According to r2SCAN+rVV10, HCl adsorbed on bare α-quartz SiO2(0001), closed by siloxane bridges (coverage 0.70 per nm², intact) (remark: not checked against measurements) has an adsorbate binding energy Eb (more negative = stronger binding) of -0.21 eV.
According to HISS, an interstitial O2 molecule in amorphous In-Ga-Zn oxide (In:Ga:Zn = 10:1:1) (mean over sites beside voids, Fermi level at the conduction band minimum, against O2 gas) (remark: a learned potential made the glass; not checked against measurements, and a related check on crystals missed; without dispersion) has a ΔEf (charge 0) of 1.17 eV, a ΔEf (charge -1) of 0.30 eV and a ΔEf (charge -2) of -0.56 eV.
According to HSE06 on r2SCAN geometries, an O atom (bonded to 1 In and 2 Ga; 3.13 Å from the defect) at an O vacancy holding one H (charge +1; as H on metal; the missing O was bonded to 2 In and 1 Ga; nearest metals Ga at 1.7 Å, In at 2.1 Å, In at 2.8 Å, Ga at 3.1 Å and Ga at 3.2 Å) in amorphous ternary oxide containing indium and gallium in a mole ratio of 1 to 1 (remark: such values missed their lab check; a learned potential made the glass) has a NQCC C_Q for ¹⁷O of 4.60 MHz.
At the LAK on r2SCAN geometries level, an O atom (bonded to 2 Ga and 1 Zn; to 1 In, 2 Ga and 1 Zn without the defect; 2.80 Å from the defect) at an O vacancy (charge 0; the missing O was bonded to 1 In, 1 Ga and 1 Zn; nearest metals In at 1.6 Å, Ga at 1.6 Å, Zn at 2.7 Å, Zn at 3.1 Å and Ga at 3.4 Å) in InGaZnO4 (amorphous) (remark: such values missed their lab check; a learned potential made the glass) shows a NQCC C_Q for ¹⁷O of -3.63 MHz.
According to HSE06 on r2SCAN geometries, an O atom (neighbours Ga at 2.01 Å (which has 4 O), Ga at 2.01 Å (4 O), Zn at 2.06 Å (4 O), Zn at 2.14 Å (4 O); 2.21 Å from the defect) at an O vacancy (charge +2; the missing O was bonded to 1 In, 1 Ga and 2 Zn; nearest metals Zn at 2.1 Å, Zn at 2.2 Å, In at 2.4 Å, Ga at 2.5 Å and In at 3.0 Å) in amorphous indium gallium zinc oxide with an atomic ratio of In:Ga:Zn = 2:1:3 (remark: such values missed their lab check; a learned potential made the glass) has a NQCC C_Q for ¹⁷O of 2.29 MHz and a quadrupolar asymmetry parameter ηQ of 0.71.
According to r2SCAN on r2SCAN+rVV10 geometries, a C atom (in C2H3O2; bonded to 2 O and C) of reacted acetic acid (split into C2H3O2 (on Hf) and H (on O)) on amorphous HfO2 with 6.7 F atoms/nm² (coverage 0.84 per nm²) (remark: one small patch, and a learned potential made the glass; the surface is metastable, as it has a lower form; other products may be lower; less sure, as electrons probably drifted into a level that the hole pulls down) has a final-state Bader charge of C, including the core-hole charge of 0.48 e and a Bader electrons gained by the adsorbate upon core-hole creation (overestimates the charge transfer) of 0.25.
At the RPBE//rev-vdW-DF2 level, Al(CH3)2Cl adsorbed on Al/Ni-terminated NiAl(110) (remark: the same calculation in rev-vdW-DF2 missed its lab check) shows an adsorption energy ΔE_ads (exothermic negative) of -0.26 eV and a ΔE_form (ref. Al(s), CH4(g), HCl(g), H2(g)) of -0.01 eV.
At the transition-state theory on r2SCAN+rVV10 level, the reaction AlEt3 → AlEt2* + Et* (AlEt3 = triethylaluminium) at a full inhibitor layer of (dimethylamino)trimethylsilane (bound by SiMe3(NMe2) → SiC5H14N* + ½ H2; 1.9 per nm²) on bare (0001) face of ruthenium (1.57 nm² cell, gas at 10 Pa) (remark: not checked against measurements; from a constrained structure, not a true saddle; the inhibitors move aside, over an unknown barrier; the top may be a constrained point on the way into the layer; with estimated vibrations) shows an Arrhenius activation energy of the reaction from the adsorbed state at 250 °C of 0.99 eV, a log10(A / s⁻¹) for the reaction from the adsorbed state at 250 °C of 14.4, a log k (base 10, k in s⁻¹) for the surface reaction from the adsorbed state at 250 °C of 4.9, a log10 of the backward rate constant (s⁻¹) at 250 °C of -0.3 and a lg(rf / s⁻¹) per site, reverse reaction excluded, T = 250 °C of -1.7.
At the DD-RSH-CAM level, Ta on B's site in h-BN (space group P63/mmc) shows an emission FWHM at 300 K for hole capture in charge state 0 of 0.59 eV.
At the PBEsol on HSE06 geometries level, the model's 3 Si atoms bonded to three Si and one H in the Si in a stack of SiO2 film on the Si(110) substrate (remark: atoms' shifts narrowly missed their lab check; one small model of the interface; the frozen core made Si's shifts 12% too large in test molecules) shows a ⟨ΔEB⟩ of Si 2p (initial state, zero at the mean line inside the Si) of -0.46 eV, a minimum initial-state Si 2p core-level shift relative to the mean line inside the Si of -0.58 eV and a max initial-state ΔEB(Si 2p) relative to the mean EB inside the Si of -0.31 eV.
According to r2SCAN, wurtzite-structure GaN containing 8.33 at.% calcium and 8.33 at.% zirconium relative to total cations (stress-free, one quasi-random Ga40Ca4Zr4N48 cell, single domain) (remark: the same calculation in r2SCAN+rVV10 missed its lab check) has a piezoelectric coefficient d33 of 5.4 pm/V, a piezoelectric coefficient d31 of -2.4 pm/V, a piezoelectric coefficient d15 of -3.8 pm/V and an effective piezoelectric coefficient d33,f of a clamped film along c of 3.64 pm/V.
According to HSE06, vanadium on W's site beside C on S's site in free-standing monolayer 2H-WS2 (remark: such values missed their lab check) has a trap level Et − Ev (−/2−) of 2.66 eV, a trap depth Ec − Et (−/2−) of -0.30 eV and an ε(-1/-2) vs. vacuum of -3.45 eV.
At the ωB97M-V/SMD//B3LYP-D4 level, Si-O bond breaking by OH⁻ (aqueous, SiO_xN_y cluster model SiF3-OSi(NH2)3) (3 further explicit waters, etchant at 1 mol/L, associative path) (remark: this method missed its lab check) shows a complexation free energy at 25 °C (reactant complex minus separated reactants) of 34.8 kJ mol⁻¹, a ΔG of the first intermediate (adduct) vs. separated reactants at 25 °C of 18.2 kJ mol⁻¹, a relative free energy at 25 °C of the adduct formed as the second intermediate, with the sum of the isolated reactants set to zero of -69.8 kJ mol⁻¹, a relative free energy ΔG of the adduct INT3 at 25 °C with the separated reactants as reference of -34.7 kJ mol⁻¹, a G(INT4, adduct) − G(separated reactants) at 25 °C of -46.9 kJ mol⁻¹ and a free-energy difference at 25 °C (fifth transition state, with Si–O cleavage, minus separated reactants) of -15.5 kJ mol⁻¹.
At the PBE0-D3(BJ)//ωB97X-D3(BJ) level, the gas-phase dissociative electron attachment e⁻ + GeMe3(tBu) → GeMe2(tBu)⁻ + CH3 (remark: not checked against measurements) shows a thermochemical reaction threshold ΔE(0 K) of 2.12 eV.
At the r2SCAN+rVV10 level, the reaction SiH3Cl(g) → SiH3* + Cl* (dissociative adsorption; SiH3 goes to the Si rest atom and Cl to the Si adatom) at an adatom and the nearest rest atom (bare Si and bare Si) on clean Si(111)-2×2 with adatoms (1.54 nm² cell) shows a change in the supercell dipole moment along the outward surface normal from the pre-reaction surface to the TS of -0.11 e Å, a net charge on the reacting Cl atom from Hirshfeld population analysis of the transition state of -0.13 e and a change in the cell's outward dipole (with the products adsorbed, from the surface before the step) of -0.06 e Å.
According to LAK on r2SCAN geometries, an O atom (bonded to 3 Ga; 2.82 Å from the defect) at an O vacancy holding one H (charge -1; as H on metal; the missing O was bonded to 4 Ga; nearest metals Ga at 1.2 Å, Ga at 1.5 Å, Ga at 3.2 Å, Ga at 3.4 Å and Ga at 3.4 Å) in Ga2O3 (amorphous) (remark: such values missed their lab check; a learned potential made the glass; metals trap two of the electrons, and in HSE06 such forms are almost never as stable as charge +1) has a NQCC C_Q for ¹⁷O of 5.29 MHz.
According to r2SCAN+rVV10, polar o-ZrO2 with 12.5% of the cations replaced by Te (stress-free, one quasi-random Zr28Te4O64 cell) has a mean Te charge state from Bader partitioning, positive for electron loss of 2.47 e, a mean Zr charge state from Bader partitioning, positive for electron loss of 2.69 e and a mean O charge state from Bader partitioning, positive for electron loss of -1.33 e.
At the HSE06 on r2SCAN geometries level, a Ga atom (bonded to 4 O; 2.70 Å from the defect) at interstitial H (charge -1; as H on metal; nearest metals Zn at 1.6 Å, In at 2.1 Å, Ga at 2.7 Å, Zn at 2.8 Å and In at 3.2 Å) in amorphous indium gallium zinc oxide with an atomic ratio of In:Ga:Zn = 2:1:1 (remark: such values missed their lab check; a learned potential made the glass; usually not the lowest form at this charge) shows a ⁷¹Ga C_Q of 14.3 MHz.
According to harmonic transition-state theory on rev-vdW-DF2, Si(CH3)3(OH)(a) → Si(CH3)2(OH)(a) + CH3(a) on the molybdenum (110) surface (remark: this method missed its lab check on barriers; the saddle is mainly another motion than the bond's breaking) has a log10 k_fwd (s⁻¹) at 200 °C of 4.6, a log10 k_fwd (s⁻¹) at 300 °C of 5.7, a log10 k_fwd (s⁻¹) at 400 °C of 6.4, a log10 of the site-normalized backward rate constant in s⁻¹ at unit coverages, 300 °C of -1.6 and a log10 of the fraction of gas-phase collisions with the surface that lead to reaction at 300 °C of -2.6.
At the r2SCAN-D4/SMD//B3LYP-D4 level, the ethylenediamine-assisted reaction SiF3-OSi(OH)3 + H2O (aq, Si-O cleavage, SiO2 cluster model) (3 further explicit waters, etchant at 1 mol/L, an alternative to the lowest path found, associative path) (remark: this method missed its lab check) shows a Gibbs free energy barrier at 25 °C (largest rise from the reactants or any preceding minimum) of 42.5 kJ mol⁻¹.
At the r2SCAN+rVV10 level, a 5-atom Cu cluster on TiN(111) capped by 1 ML F occupying the N sites of the following layer (lowest form found, unreacted with the surface) (remark: this method missed its lab check; an idealized termination) shows an energy gain per atom on clustering of isolated adatoms (positive if clustering is favorable) of 1.84 eV, an energy cost of splitting off one atom as an isolated adatom of 2.50 eV, a formation energy per atom relative to the bulk metal of 2.08 eV, an average energy per atom needed to remove all atoms of the cluster from the surface to vacuum as free atoms of 2.05 eV and an energy required to break up into separate 3- and 2-atom clusters on the surface of 2.43 eV.
According to ωB97M-V//ωB97X-D3(BJ), gaseous VCl2(SMe) (name: dichloro(methanethiolato)vanadium) (remark: not checked against measurements) has a first adiabatic ionization energy (cation relaxes to a rearranged structure) of 8.69 eV.
At the ωB97M-V//ωB97X-D3(BJ) level, the gas-phase dissociative electron attachment e⁻ + PdCp(allyl) → Pd(allyl)⁻ (rearranged) + Cp (remark: not checked against measurements) shows a thermochemical reaction threshold ΔE(0 K) of 2.25 eV.
At the LDA level, wurtzite AlN with Zr on 6.25% of the cation sites and compensating vacancies on 2.08% of the cation sites ((0001) film at 0% biaxial strain, one quasi-random Al44Zr3N48 cell, single domain) (remark: not checked against measurements) shows a piezoelectric stress coefficient e33 of 2.24 C/m², a piezoelectric stress coefficient e31 of -0.68 C/m², a piezoelectric stress coefficient e15 of -0.32 C/m² and an e31,f of -1.54 C/m².